When face-centered cubic aluminium is calculated with r2SCAN + Boltzmann transport, the ρph(295 K) is 2.15 micro-ohm cm, the ρph(373 K) is 2.83 micro-ohm cm and the ρph(673 K) is 5.29 micro-ohm cm.

When Ca₂Pd₂Ag in Immm (structure optimized with r2SCAN, axes chosen so that c > b > a) is calculated with r2SCAN + SOC, the ρλ along the a axis at constant λ is 15.7 ×10⁻¹⁶ Ω m², the ρ₀λ product along b (constant mean free path approximation) is 15.5 ×10⁻¹⁶ Ω m², the ρ₀λ product along c (constant mean free path approximation) is 22.4 ×10⁻¹⁶ Ω m² and the product of bulk resistivity and electron mean free path ρ0λ (constant λ, conductivity averaged over directions) is 17.3 ×10⁻¹⁶ Ω m².

When a vacant O site with NH introduced, located close to where amorphous SiO₂ meets amorphous InGaZnO₄ in model 2 (in the amorphous InGaZnO₄, 1.2 Å away from interface 1) is calculated with TASK (remark: one site in one model; one charge is only metastable; the glass itself may hold the carrier; the same calculation in HSE06 missed its lab check), the (+1/0) charge transition level above the VBM of amorphous InGaZnO₄ is -0.46 eV.

We ran PBEsol ΔSCF on r2SCAN+rVV10 geometries on a surface O atom (bonded to 2 Ga, and to Zr of the adsorbate; 0.2 Å below the adsorbate-free surface's top heavy atom) beside intact adsorbed ZrCp(NMe2)3 on InGaZnO₄ (amorphous, bare surface) (adsorbed at an areal density of 0.86/nm²) (remark: its lab check passed, but had no case like this; one small patch, and a learned potential made the glass; at best metastable, as a reacted form is lower) and found that its O 1s binding energy (referenced to the vacuum level of the adsorbate-free surface, calibrated to one measured line) is 535.95 eV and its ΔEB(O 1s) relative to the substrate line is -0.14 eV.

We ran r²SCAN on an O atom (bonded to 2 Ga and 1 Zn; 2.91 Å from the defect) at an O vacancy holding one H (charge +1; as H on metal; the missing O was bonded to 1 In, 1 Ga and 1 Zn; nearest metals Ga at 1.8 Å, In at 2.1 Å, Zn at 2.5 Å, Ga at 2.8 Å and Zn at 3.4 Å) in non-crystalline In–Ga–Zn oxide with [In]:[Ga]:[Zn] = 1:2:1 (remark: such values missed their lab check; a learned potential made the glass) and found that its electric quadrupole coupling constant C_Q of the O-17 nucleus is 5.13 MHz and its quadrupole asymmetry parameter η is 0.63.

When a single Ni atom adsorbed on Ti(0001) (adsorbed without reacting with the surface) is calculated with RPBE (remark: the same calculation in r2SCAN+rVV10 missed its lab check; the slab's magnetism may be an artefact), the adsorption energy relative to the isolated gas-phase atom (positive = exothermic) is 4.39 eV.

When the cleavage of the Si–Si bond in the Si cluster model SiH(SiH₃)(OH)-SiH₃ by HF in water (3 additional explicit water molecules, 1 M etchant, associative mechanism) is calculated with r2SCAN-D4/SMD//B3LYP-D4 (remark: this method missed its lab check; in ωB97M-V/SMD it lies below a neighboring minimum, so is no barrier from that side), the G(TS1) − ΣG(isolated reactants) at 25 °C (Si–F bond formation and 2 H transfers) is 52.0 kJ mol⁻¹.

We ran r2SCAN + Boltzmann transport on fluorite PtAl2(110) with a flat, clean surface (p(1×1) cell) (remark: this method missed its lab check on pure metals) and found that its fraction of drift momentum lost in surface scattering, 1 - p (0 if specular) is 0.359, its surface-scattering contribution to the resistivity–thickness product per surface, thick-film limit, averaged over current directions is 5.22 μΩ cm nm, its resistivity increase due to surface scattering times film thickness, per surface, for thick films carrying current along [1-10] is 4.11 μΩ cm nm, its resistivity increase due to surface scattering times film thickness, per surface, for thick films carrying current along [001] is 6.32 μΩ cm nm, its 1 - p, unrelaxed (0 for a specular surface) is 0.272 and its Δρ·d per surface, thick-film limit, p = 0 is 14.54 μΩ cm nm.

We ran r2SCAN on PBEsol geometries on a random distribution of interstitial oxygen in zirconium trialuminide (Al₃Zr) in I4/mmm (D0₂₃-type, 5.8 for every 100 host lattice sites) and found that its DOS at EF is 0.29 states/(eV atom).

When an O atom (bonded to 2 In, 1 Ga and 1 Zn; 3.99 Å from the defect) at interstitial H (charge -1; as a hydroxyl; nearest metals In at 2.6 Å, In at 2.7 Å, In at 2.7 Å, In at 2.8 Å and In at 2.9 Å) in non-crystalline In–Ga–Zn oxide with [In]:[Ga]:[Zn] = 10:1:1 is calculated with HSE06 on r2SCAN geometries (remark: such values missed their lab check; a learned potential made the glass; it may ionize in a larger cell; metals trap two of the electrons, and in HSE06 such forms are almost never as stable as charge +1), the electric quadrupole coupling constant C_Q of the O-17 nucleus is 3.78 MHz.

We ran r2SCAN+rVV10 on an isolated Ru adatom on Ta(110) with 25% Pt in the top layer (remark: this method missed its lab check on metal adatoms; the added element's arrangement is assumed) and found that its adatom adsorption energy, E_ads = E(slab+atom) − E(slab) − E(atom) is -6.345 eV.

When the gas-phase F-loss channel [ReOF₂]⁺ → [ReOF]⁺ + F is calculated with ωB97M-V//ωB97X-D3(BJ) (remark: not checked against measurements; a ground state's spin is unsure), the 0 K dissociation energy is 5.02 eV.